single P atom adsorbed on Au(111) by transition-state theory on RPBE with r2SCAN+rVV10's prefactor (remark: the same calculation in r2SCAN+rVV10 missed its lab check on barriers) => rate per path of hopping in the easiest direction (25 °C) 5.7e+06 s⁻¹, rate per path of hopping in the easiest direction (100 °C) 9.3e+07 s⁻¹, rate per path of hopping in the easiest direction (250 °C) 2.2e+09 s⁻¹, rate per path of hopping in the easiest direction (400 °C) 1.3e+10 s⁻¹
single molybdenum adatom on Al(111) whose surface layer is a quarter Si by transition-state theory on RPBE with r2SCAN+rVV10's prefactor (remark: not checked against measurements; the adatom is metastable, as it's lower once it enters or rearranges the surface; the added element's arrangement is assumed) => rate per path of hopping in the easiest direction (25 °C) 8.6e-13 s⁻¹, rate per path of hopping in the easiest direction (100 °C) 9.3e-08 s⁻¹, rate per path of hopping in the easiest direction (250 °C) 0.051 s⁻¹, rate per path of hopping in the easiest direction (400 °C) 78 s⁻¹
single Bi atom adsorbed on Ru(0001) by transition-state theory on RPBE with r2SCAN+rVV10's prefactor (remark: the same calculation in r2SCAN+rVV10 missed its lab check on barriers) => rate per path of hopping in the easiest direction (25 °C) 2.7e+10 s⁻¹
P monomer on monolayer MoTe2 by transition-state theory on r2SCAN+rVV10 (remark: this method missed its lab check on barriers) => rate per path of hopping in the easiest direction (25 °C) 9e+06 s⁻¹, rate per path of hopping in the easiest direction (100 °C) 9e+07 s⁻¹, rate per path of hopping in the easiest direction (250 °C) 1.2e+09 s⁻¹, rate per path of hopping in the easiest direction (400 °C) 5.3e+09 s⁻¹
a single Os adatom on Cu(111) by transition-state theory on PBEsol with r2SCAN+rVV10's prefactor (remark: the same calculation in r2SCAN+rVV10 missed its lab check on barriers; only a scale, as the barrier is under 3 kT) => rate per path of hopping in the easiest direction (25 °C) 1.9e+11 s⁻¹, rate per path of hopping in the easiest direction (100 °C) 2.9e+11 s⁻¹, rate per path of hopping in the easiest direction (250 °C) 4.5e+11 s⁻¹, rate per path of hopping in the easiest direction (400 °C) 5.8e+11 s⁻¹
Ti_1 on clean TiN(100) by transition-state theory on rev-vdW-DF2 with r2SCAN+rVV10's prefactor (remark: the same calculation in r2SCAN+rVV10 missed its lab check on barriers; the program warned about an electronic state; functionals disagree on its spin) => rate per path of hopping in the easiest direction (25 °C) 1.7e+08 s⁻¹, rate per path of hopping in the easiest direction (100 °C) 1.1e+09 s⁻¹, rate per path of hopping in the easiest direction (250 °C) 9.8e+09 s⁻¹, rate per path of hopping in the easiest direction (400 °C) 3.2e+10 s⁻¹
single Ti adatom on monolayer h-BN under 1.5% of biaxial tension by transition-state theory on r2SCAN+rVV10 (remark: this method missed its lab check on barriers) => rate per path of hopping in the easiest direction (25 °C) 1.4e+09 s⁻¹, rate per path of hopping in the easiest direction (100 °C) 7.6e+09 s⁻¹, rate per path of hopping in the easiest direction (250 °C) 5.2e+10 s⁻¹, rate per path of hopping in the easiest direction (400 °C) 1.5e+11 s⁻¹
Cr monomer on monolayer WS2 by transition-state theory on rev-vdW-DF2 with r2SCAN+rVV10's prefactor (remark: the same calculation in r2SCAN+rVV10 missed its lab check on barriers; a closer site of lower spin may have been missed) => rate per path of hopping in the easiest direction (25 °C) 1.9e+09 s⁻¹, rate per path of hopping in the easiest direction (100 °C) 9e+09 s⁻¹, rate per path of hopping in the easiest direction (250 °C) 5.2e+10 s⁻¹, rate per path of hopping in the easiest direction (400 °C) 1.4e+11 s⁻¹
a single Ir adatom on Ir(111) with a quarter monolayer of C by transition-state theory on PBEsol with r2SCAN+rVV10's prefactor (remark: not checked against measurements; the added element's arrangement is assumed) => rate per path of hopping in the easiest direction (25 °C) 1.6e-19 s⁻¹, rate per path of hopping in the easiest direction (100 °C) 3.4e-13 s⁻¹, rate per path of hopping in the easiest direction (250 °C) 5.6e-06 s⁻¹, rate per path of hopping in the easiest direction (400 °C) 0.056 s⁻¹
atomic Cu on a single HfSe2 sheet (1T polytype, isolated adatom) by transition-state theory on HSE06//r2SCAN+rVV10 with r2SCAN+rVV10's prefactor (remark: the same calculation in r2SCAN+rVV10 missed its lab check on barriers; the program warned about an electronic state; may depend on the cell and k-mesh) => rate per path of hopping in the easiest direction (25 °C) 84000 s⁻¹, rate per path of hopping in the easiest direction (100 °C) 2.8e+06 s⁻¹, rate per path of hopping in the easiest direction (250 °C) 1.5e+08 s⁻¹, rate per path of hopping in the easiest direction (400 °C) 1.4e+09 s⁻¹
single Ta adatom on clean α-Al2O3(0001) by transition-state theory on r2SCAN+rVV10 (remark: this method missed its lab check on barriers; assumes that the spin changes freely along the path) => rate per path of hopping in the easiest direction (25 °C) 7.1e-09 s⁻¹, rate per path of hopping in the easiest direction (100 °C) 0.00011 s⁻¹, rate per path of hopping in the easiest direction (250 °C) 6.8 s⁻¹, rate per path of hopping in the easiest direction (400 °C) 3100 s⁻¹
single O atom adsorbed on V(110) by transition-state theory on RPBE with PBEsol's prefactor (remark: the same calculation in r2SCAN+rVV10 missed its lab check on barriers; the slab's magnetism may be an artefact) => rate per path of hopping in the easiest direction (25 °C) 38000 s⁻¹, rate per path of hopping in the easiest direction (100 °C) 1.8e+06 s⁻¹, rate per path of hopping in the easiest direction (250 °C) 1.4e+08 s⁻¹, rate per path of hopping in the easiest direction (400 °C) 1.6e+09 s⁻¹